Crystal; Space group; System; Method; Remark; Result
trigonal GeSb4Te7; -; neutral antisite Te on the Sb sublattice (Te_Sb) (site 2 of 2), 36-atom supercell, elemental reference states; SevenNet-0 (machine-learned potential); doubtful: it includes the strain energy of another functional's geometry; formation energy 0.52 eV
Ge(111) surface; -; 16.6 Å thick hydrogen-passivated film; PBEsol; -; electron affinity 4.24 eV
BeLiAs; -; thin (100)-oriented layer, ca. 9 Å thick, in the ordered crystal's own setting, outermost Li sites occupied by In; PBE; -; work function 4.13 eV
Y2InGaAl2N6; P1; -; HSEsol; -; "theoretical widest gap near the Fermi level 3.377 eV; theoretical gap between filled and empty levels 3.377 eV"
WMoSi4; C2/m; -; SevenNet-l3i5 (machine-learned potential); -; bulk modulus 212 GPa
MoWSTeSe2; Pm, no. 6; -; HSE06; doubtful: it includes the strain energy of another functional's geometry; energy of mixing from WMoSSe3 and WMoSTe3 in the Pmn21 structure -1.115 meV/atom
Al3ScO6; R3, no. 146; -; MACE-MPA-0 (machine-learned potential); -; "elastic constant C44 106.0 GPa; highest zone-centre vibration of the computed cell 704.1 cm⁻¹; Poisson's ratio (Hill average) 0.268; longitudinal speed of sound in a polycrystal 9.528 km/s; transverse speed of sound in a polycrystal 5.368 km/s; elastic Debye temperature 841.1 K"
Nb2Ta4C3; Cm, no. 8; -; MACE-MPA-0 (machine-learned potential); -; "shear modulus (Hill average) 106.9 GPa; Young's modulus (Hill average) 284.0 GPa; highest zone-centre vibration of the computed cell 619.1 cm⁻¹; Poisson's ratio (Hill average) 0.329; longitudinal speed of sound in a polycrystal 5.795 km/s; transverse speed of sound in a polycrystal 2.928 km/s"
SnSiO4(001) surface; P-421m, no. 113; film 11.9 angstroms in thickness; HSE03; -; theoretical smallest direct gap 1.409 eV
BiSb3STe5; Cm, no. 8; -; MACE-MPA-0 (machine-learned potential); doubtful: it includes the strain energy of another functional's geometry; formation energy -0.10 eV/atom
FeCu; P4/mmm; -; EAM (force field); -; lowest optical phonon at the zone centre (negative if imaginary) 169.4 cm⁻¹
NiCo2Si6(100) surface; Immm, no. 71; film 5.6 angstroms in thickness; PBEsol; -; surface energy 1.90 J/m2